RPBE//r2SCAN+rVV10 gives the reaction O-GeH3* + NH3 → O-GeH2(NH2)* + H2 (co-reactant's ligand exchange; following O-H* + Ge2H6 → O-GeH3* + GeH4; the grafted Ge is bonded to one O of the surface; GeH3 = germyl) on α-cristobalite SiO2(101) with a single-silanol surface concentration of 4.9 × 10¹⁴ cm⁻² (1.63 nm² cell) (remark: r2SCAN+rVV10 missed its lab check on barriers) an E_a (from the adsorbed state) of 2.02 eV, a TS energy relative to isolated reactants of 1.68 eV and a reverse energy barrier from the product state before desorption of 1.77 eV.